Computed values

An In atom (bonded to 6 O at 2.14 to 2.40 Å) in amorphous In-Ga-Zn-O (In:Ga:Zn = 2:1:1) (defect-free, melt-quenched sample 1) was studied in r²SCAN (remark: such values missed their lab check, which had only other elements; a learned potential made the glass), where its ¹¹⁵In quadrupolar coupling constant C_Q equals -199 MHz and its EFG asymmetry parameter η equals 0.60.
Cleavage fracture on a (0001) plane decorated with Se_Co substitutional defects in Co (P6₃/mmc) (1 Se per 4 primitive in-plane unit cells (planar density 4.78 × 10¹⁴ cm⁻²), electrically neutral cell, fracture plane between layers initially 1.98 Å apart) was studied in RPBE on rescaled PBEsol geometries (remark: not checked against measurements), where its relaxed work of separation W_sep (both surfaces combined) equals 2.28 J m-2.
A Zn atom (neighbours O at 1.96, 2.04, 2.13, 2.19 and 2.29 Å; nearest metal Zn at 2.77 Å; 4.29 Å from the defect) at interstitial H (charge 0; as H on metal; nearest metals Zn at 1.7 Å, Ga at 2.8 Å, Ga at 2.8 Å, Zn at 3.0 Å and Zn at 3.1 Å) in amorphous In-Ga-Zn oxide (In:Ga:Zn = 1:3:2) was studied in r²SCAN (remark: a learned potential made the glass; the structure isn't a minimum in HSE06; this form is never the stable one in HSE06), where its l = 0 component of the spin population in the atom's PAW augmentation sphere equals 0.000 electrons, its n_p↑ − n_p↓ within the atomic PAW sphere equals 0.002 electrons and its l = 2 spin population in the atom's PAW augmentation sphere equals 0.006 electrons.
Within optB88-vdW//rev-vdW-DF2, formation of cyclo[CH₂CH₂CH₂CH₂CH₂CH₂CHCH]* and H* from cyclo[CH₂CH₂CH₂CH₂CH₂CH₂CH₂CH]* on the Cu(111) facet (remark: the same calculation in rev-vdW-DF2 missed its lab check) is found to have an activation energy (E_a) relative to the adsorbed reactant state of 0.63 eV.
Within GGA-PBEsol, an isolated Rh adatom at an Ag-alloyed A-type step edge on Rh(111) (Ag in alternate edge sites) (remark: the same calculation in r2SCAN+rVV10 missed its lab check on metal adatoms; the adatom is metastable, as it's lower once it enters or rearranges the surface; the added element's arrangement is assumed) is found to have an atomic adsorption energy at the ascending step edge, relative to the free atom (negative if bound) of -6.044 eV.
[HfBr(OH)₃(H₂O)₂] in aqueous solution (octahedral, S = 0) was studied in ωB97M-V/SMD//B3LYP-D4 with 12 explicit outer waters (remark: a species may have a lower form), where its summed IAO partial charge of the outer waters equals 0.21 e.
Within r2SCAN+rVV10, a free-standing (010) film of 12 cation layers cut from θ (C2/m) Al2O3 (indexed on a 11.8 × 2.9 × 5.6 Å cell, bare) (remark: not checked against measurements) is found to have a σ_surf along the 5.61 Å cell vector (tension-positive convention) of -1.56 N/m, a diagonal component of the surface stress tensor perpendicular to the 5.61 Å lattice vector (tension taken as positive) of 0.45 N/m and a magnitude of the shear component of the surface stress along the 5.61 Å axis of 0.70 N/m.
Within a collision-limit estimate on PBE0-D3(BJ), the gas-phase reaction InCl2(NMe2) → InCl(NMe2) + Cl (remark: not checked against measurements) is found to have an upper-bound log10 k(p→∞) at 200 °C, with k in s⁻¹ of -20.8, an upper-bound log10 k(p→∞) at 300 °C, with k in s⁻¹ of -14.0 and an upper-bound log10 k(p→∞) at 400 °C, with k in s⁻¹ of -9.2.
Within rev-vdW-DF2 on r2SCAN+rVV10 geometries, a single N atom on a pristine freestanding h-BN monolayer (remark: r2SCAN+rVV10 missed the one such barrier measured; bonds of the sheet break open; changing places with one of the sheet's atoms may be far easier; changing places with one of the sheet's atoms is probably far easier; partly strain, at r2SCAN+rVV10's lattice constant) is found to have a ΔE from the free atom to the saddle point for through-sheet diffusion of 1.76 eV and an energy relative to ½ N2 (at the transition state for passing through) of 6.88 eV.
Within ωB97X-D3(BJ), gaseous Mg(EtCp)2⁺ (doublet, cation of: bis(ethylcyclopentadienyl)magnesium) is found to have a Hirshfeld partial charge on magnesium of 0.52 e, a least positive Hirshfeld charge on one ethylcyclopentadienyl ligand of -0.04 e, a most positive Hirshfeld charge on one ethylcyclopentadienyl ligand of 0.52 e, a Hirshfeld spin density on Mg of 0.03, a lowest Hirshfeld spin population on one ethylcyclopentadienyl ligand of 0.07 and a highest Hirshfeld spin population on one ethylcyclopentadienyl ligand of 0.89.
Within r2SCAN+rVV10//rev-vdW-DF2, the surface reaction Mo(NH₂)Cl(ads) → MoCl(ads) + NH₂(ads) on Mo/N-terminated β-Mo₂N(001) (remark: the same calculation in rev-vdW-DF2 missed its lab check; the program warned about an electronic state) is found to have an activation energy (E_a) relative to the adsorbed reactant state of 1.20 eV.
a free-standing (011) film of 12 cation layers cut from non-polar orthorhombic (Pbcn) ZrO2 (indexed on a 5.0 × 5.6 × 5.2 Å cell, bare) was studied in r2SCAN+rVV10 (remark: not checked against measurements; the Pbcn crystal isn't quite a minimum; the film left that phase as it relaxed, and what it became depends on the search), where its avg. cation Bader charge, cation layer no. 1 from surface, avg. of both faces equals 2.57 e, its avg. cation Bader charge, cation layer no. 2 from surface, avg. of both faces equals 2.66 e, its avg. cation Bader charge, cation layer no. 3 from surface, avg. of both faces equals 2.67 e, its avg. cation Bader charge, cation layer no. 4 from surface, avg. of both faces equals 2.68 e, its avg. cation Bader charge, cation layer no. 5 from surface, avg. of both faces equals 2.68 e and its avg. cation Bader charge, cation layer no. 6 from surface, avg. of both faces equals 2.68 e.
A single Al self-diffusion hop by the vacancy mechanism in AlSc (Pm-3m) (jump vector (1, 0, 0) in fractional coordinates, jump length 3.37 Å) was studied in RPBE + a wind-force scattering model (remark: the same calculation in r2SCAN missed its lab check; the scattering model may not suit this case; may depend on the cell's size; the crystal distorts easily, so it may depend on the cell; its sign is often wrong in transition metals), where its wind effective charge–resistivity product K for current along the hop direction (negative if the atom is pushed with the electrons) equals 109 micro-ohm cm.
the gas-phase dissociation WF5(NH2)⁺ → WF5⁺ + NH2 was studied in ωB97M-V//ωB97X-D3(BJ) (remark: not checked against measurements), where its 0 K dissociation energy equals 2.13 eV.
Within r²SCAN, a Si dangling bond (backed by three C) near the interface of SiO2 on the polar faces of 4H-SiC (0.8 Å into the 4H-SiC from interface 1, the Si face, (0001), of 4H-SiC against SiO2, total charge 0, reaction: Si• + HCl → Si-Cl + H) (remark: one path at one site in one model; the released atom ends up bonded, not free; the reactants have a lower arrangement; not checked against measurements) is found to have a forward barrier height of 1.36 eV and a reaction energy, ΔE of -1.07 eV.
SiH₃Br(ads) → SiH₂Br(ads) + H(ads) on Si-terminated Mo₅Si₃(110) was studied in harmonic transition-state theory on rev-vdW-DF2 (remark: this method missed its lab check on barriers; the barrier may be too low, as DFT didn't follow the whole path; it probably has a faster way to split), where its log10 k_fwd (s⁻¹) at 200 °C equals 12.7, its log10 k_fwd (s⁻¹) at 300 °C equals 12.7, its log10 k_fwd (s⁻¹) at 400 °C equals 12.7, its log10 of the reverse rate constant in s⁻¹ at 300 °C, per site at unit coverages equals 6.3 and its common logarithm of the reaction probability per molecule striking the surface from the gas at 300 °C equals 0.0.